Compound, System, Theory, Remark, Result
a-InGaZnO4 model prepared by cooling at 270 K/ps, "O atom (of a hydroxyl; neighbours Zn at 2.08 Å (which has 5 O), Zn at 2.11 Å (4 O), In at 2.19 Å (5 O); H at 0.975 Å; 0.98 Å from the defect) at interstitial H (charge +1; as a hydroxyl; nearest metals Zn at 2.5 Å, Zn at 2.5 Å, In at 2.7 Å, Ga at 3.0 Å and Ga at 3.0 Å), 1 eV line broadening, absolute energy scale set by the measured peak of ZnO", LAK with a full core hole on r2SCAN geometries, such values missed their lab check; a learned potential made the glass, leading-edge position of the O K-edge XAS at σ_abs = 0.25 Mb 533.68 eV; normalized first moment of the O K-edge XAS spectrum over 528–548 eV 539.13 eV; O K-edge XANES peak energy (peak 1 of 3) 535.8 eV; O K-edge XAS peak position (peak 2 of 3) 539.2 eV; O K-edge XANES peak position (peak 3 of 3) 542.3 eV
Al in place of Hf at the head-to-tail 90° domain wall on (011) in polar orthorhombic (Pca21) HfO2, "a twin that exchanges b and c, by the operation (a,c,b), charge -1, defect at (0.5, 0.5, 0) of the non-polar parent's cell, one defect per 74 Å² of wall, wall moving with oxygen staying in its cation tetrahedron", PBEsol on r2SCAN+rVV10 geometries, "not checked against measurements; the periodic cell distorts the wall's potential step; the wall slides freely from some places; only estimated from the clean wall's barrier; uncorrected for its images' field, which can attract the wall", "overall energy barrier for the domain wall to pass the defect, easier direction 0.256 eV; highest overall energy barrier for domain-wall motion past the defect in the harder direction 0.285 eV"
non-crystalline Si3N4 with 4.3 surface NH2 and 4.3 surface NH per square nanometer, "reaction N-H* + Ru(EtCp)2 → N-Ru(EtCp)* + EtCpH (Ru(EtCp)2 = bis(ethylcyclopentadienyl)ruthenium) at a full inhibitor layer of butyltrihydroxysilane (bound by Si(nBu)(OH)3 + NH2* → SiC4H11O3* + NH3; 3.4 per nm²), less one molecule per cell,, cell footprint 1.16 nm²", HSE06-D3(BJ)//r2SCAN+rVV10, not checked against measurements; its edge-sharing tetrahedra may be unusually reactive; one patch of a glass that a learned potential made; the reference layer relaxed to a lower form; the separated products may be too high; the slab has a lower form, ΔE_rxn (separated reactants → separated products) 2.35 eV
"ZnO (hexagonal, P63mc) with 6.25% B occupancy on the Zn site (2.6×10²¹ cm⁻³)", "neutral dopants in a periodic supercell, undoped r2SCAN lattice parameters, without SOC", r²SCAN, not checked against measurements, "change in VBM energy due to doping, with the host atom cores as reference -0.064 eV; spectral weight retained by the valence band edge 70 %; B character of the VBM 0.0 %; CBM shift upon doping, with host-core alignment -0.258 eV; band-unfolding weight of the CBM state 90 %; B-projected weight of the conduction-band edge 2.7 %"